Calculated properties

strontium calcium zinc arsenide (SrCaZnAs₂) (Cmc2₁, #36); hybrid DFT (HSE06); unit-cell edge length a: 4.285 angstrom; b-axis lattice constant: 16.66 angstrom; lattice constant c: 7.088 angstrom; crystallographic density D_x: 4.500 g/cc; mean nearest-neighbour (NN) spacing: 2.755 angstrom; shortest interatomic distance: 2.544 angstrom
strontium boride (Pm3̄m, #221), potassium on the strontium site, 1 in every 8 substituted; DFT (r2SCAN); unit-cell edge length a: 4.193 angstrom; average distance from the dopant site to its 24 nearest neighbors: 3.086 angstrom; volume change per atom: 0.154 %
intermetallic MgWRh₆ (P4/mmm, #123), vanadium on the tungsten site, 1 in every 4 substituted; DFT (r2SCAN); unit-cell edge length a: 5.432 angstrom; lattice constant c: 3.805 angstrom; average distance from the dopant site to its 12 nearest neighbors: 2.674 angstrom; volume change per atom: -0.532 %
intermetallic Ba₅Pd₂Sn (Fmmm, #69); DFT (PBEsol); unit-cell edge length a: 12.06 angstrom; b-axis lattice constant: 12.07 angstrom; lattice constant c: 15.74 angstrom
SrTa4O11 (P6322), Bi substituting for Ta (site 1 of 2), 1 in 8; DFT (r2SCAN); unit-cell edge length a: 6.289 angstrom; lattice constant c: 12.45 angstrom; average distance from the dopant site to its 6 nearest neighbors: 2.087 angstrom; volume change per atom: 1.570 %
dimagnesium silicate (P3̄m1, #164), zinc on the silicon site, 1 in every 6 substituted; hybrid DFT (HSE06); unit-cell edge length a: 5.944 angstrom; lattice constant c: 4.864 angstrom; average distance from the dopant site to its 4 nearest neighbors: 1.903 angstrom; volume change per atom: 1.766 %
Ge₈S₃SeTe₄ (Cm, #8); DFT (PBEsol); unit-cell edge length a: 17.77 angstrom; b-axis lattice constant: 3.975 angstrom; lattice constant c: 12.97 angstrom; β (conventional cell): 124.5 deg
Pt₁₂Te₁₅I (R3m, #160); DFT (r2SCAN); unit-cell edge length a: 8.016 angstrom; lattice constant c: 37.35 angstrom
V6IrAu (Pm-3); DFT (r2SCAN); unit-cell edge length a: 4.794 angstrom
cesium lithium mercury telluride (CsLiHgTe₂) (I4̄m2, #119), gold on the mercury site, 1 in every 5 substituted; DFT (r2SCAN); unit-cell edge length a: 4.623 angstrom; lattice constant c: 15.80 angstrom; average distance from the dopant site to its 4 nearest neighbors: 2.808 angstrom; volume change per atom: -1.657 %
intermetallic La₂RhZn₃ (Pmm2, #25), palladium on the rhodium site, 1 in every 4 substituted; DFT (r2SCAN); unit-cell edge length a: 3.926 angstrom; b-axis lattice constant: 4.498 angstrom; lattice constant c: 7.665 angstrom; average distance from the dopant site to its 3 nearest neighbors: 2.605 angstrom; volume change per atom: 0.203 %
Rb₂PdCl₃I (Amm2, #38); hybrid DFT (HSE06); unit-cell edge length a: 4.512 angstrom; b-axis lattice constant: 11.27 angstrom; lattice constant c: 10.04 angstrom; crystallographic density D_x: 3.323 g/cc; mean nearest-neighbour (NN) spacing: 2.674 angstrom; shortest interatomic distance: 2.314 angstrom
intermetallic HfTaNi₆ (P6̄m2, #187); DFT (r2SCAN); unit-cell edge length a: 5.157 angstrom; lattice constant c: 4.259 angstrom
barium boride (Pm3̄m, #221), strontium on the barium site, 1 in every 8 substituted; DFT (r2SCAN); unit-cell edge length a: 4.258 angstrom; average distance from the dopant site to its 24 nearest neighbors: 3.126 angstrom; volume change per atom: -0.659 %
intermetallic Pt₂CuAl (P4/mmm, #123), tantalum on the aluminum site, 1 in every 8 substituted; DFT (r2SCAN); unit-cell edge length a: 3.960 angstrom; lattice constant c: 3.553 angstrom; average distance from the dopant site to its 12 nearest neighbors: 2.713 angstrom; volume change per atom: 1.270 %
rubidium potassium gold phosphide (RbKAuP) (Amm2, #38); DFT (r2SCAN); unit-cell edge length a: 6.322 angstrom; b-axis lattice constant: 10.05 angstrom; lattice constant c: 7.497 angstrom
YZrHCl (R3m, #160), bismuth on the yttrium site, 1 in every 7 substituted; DFT (r2SCAN); unit-cell edge length a: 3.492 angstrom; lattice constant c: 22.55 angstrom; average distance from the dopant site to its 3 nearest neighbors: 3.046 angstrom; volume change per atom: -0.810 %
intermetallic ZrMoZn₄ (F4̄3m, #216), niobium on the molybdenum site, 1 in every 4 substituted; DFT (r2SCAN); unit-cell edge length a: 7.130 angstrom; average distance from the dopant site to its 16 nearest neighbors: 3.003 angstrom; volume change per atom: 1.108 %
TaMnB4 (P6/mmm), Co substituting for Mn, 1 in 8; DFT (PBEsol); unit-cell edge length a: 3.054 angstrom; lattice constant c: 6.058 angstrom; average distance from the dopant site to its 12 nearest neighbors: 2.232 angstrom; volume change per atom: -0.538 %
La₃N₂S (P3̄m1, #164); DFT (r2SCAN); unit-cell edge length a: 3.832 angstrom; lattice constant c: 9.791 angstrom
zirconium palladium antimonide (Zr₂PdSb₃) (P4̄m2, #115); DFT (r2SCAN); unit-cell edge length a: 3.955 angstrom; lattice constant c: 8.648 angstrom
rubidium chromium fluoride (Rb₂CrF₅) (P4/mmm, #123), sulfur on the fluorine site (2-fold site), 1 in every 20 substituted; DFT (r2SCAN); unit-cell edge length a: 6.369 angstrom; lattice constant c: 3.973 angstrom; average distance from the dopant site to its 2 nearest neighbors: 2.235 angstrom; volume change per atom: 7.389 %
C11b molybdenum digermanide, yttrium on the molybdenum site, 1 in every 9 substituted; DFT (PBEsol); unit-cell edge length a: 3.333 angstrom; lattice constant c: 8.313 angstrom; average distance from the dopant site to its 10 nearest neighbors: 2.815 angstrom; volume change per atom: 3.754 %
intermetallic TaNbWAl₉ (Fmm2, #42), zinc on the aluminum site (next to 8 Al, 2 Nb, 1 Ta and 1 W), 1 in every 27 substituted; DFT (r2SCAN); unit-cell edge length a: 5.396 angstrom; b-axis lattice constant: 8.440 angstrom; lattice constant c: 16.19 angstrom; average distance from the dopant site to its 12 nearest neighbors: 2.794 angstrom; volume change per atom: -0.214 %
aluminium orthovanadate (Pnc2, #30), bromine on the oxygen site (next to 2 Al and 1 V), 1 in every 16 substituted; hybrid DFT (HSE06); unit-cell edge length a: 4.841 angstrom; b-axis lattice constant: 4.598 angstrom; lattice constant c: 5.682 angstrom; average distance from the dopant site to its 3 nearest neighbors: 2.506 angstrom; volume change per atom: 13.35 %
3C-SiC (F-43m), Cd substituting for Si, 1 in 27; DFT (r2SCAN); unit-cell edge length a: 4.383 angstrom; average distance from the dopant site to its 4 nearest neighbors: 2.157 angstrom; volume change per atom: 1.851 %
LiLa2FeO6 (R-3), Ti substituting for Fe, 1 in 4; DFT (r2SCAN) (remark: not the ground state); unit-cell edge length a: 5.494 angstrom; lattice constant c: 13.09 angstrom; average distance from the dopant site to its 6 nearest neighbors: 1.938 angstrom; volume change per atom: 1.742 %
vanadium palladium antimonide (VPd₆Sb) (P4/mmm, #123); DFT (r2SCAN); unit-cell edge length a: 3.950 angstrom; lattice constant c: 7.905 angstrom
Cs2Ni3S4 (P63/mmc), As substituting for S (site 1 of 2), 1 in 16; DFT (r2SCAN); unit-cell edge length a: 5.851 angstrom; lattice constant c: 15.34 angstrom; average distance from the dopant site to its 3 nearest neighbors: 2.317 angstrom; volume change per atom: 0.723 %
AgSn5Sb4 (Fmmm); DFT (r2SCAN); unit-cell edge length a: 6.047 angstrom; b-axis lattice constant: 6.094 angstrom; lattice constant c: 30.40 angstrom
barium chromate(V) (R3̄m, #166), lanthanum on the barium site (6-fold site), 1 in every 6 substituted; DFT (r2SCAN); unit-cell edge length a: 5.740 angstrom; lattice constant c: 21.06 angstrom; average distance from the dopant site to its 6 nearest neighbors: 2.559 angstrom; volume change per atom: -1.790 %
In4P3Sb (P1); DFT (r2SCAN); unit-cell edge length a: 4.290 angstrom; b-axis lattice constant: 7.429 angstrom; lattice constant c: 7.432 angstrom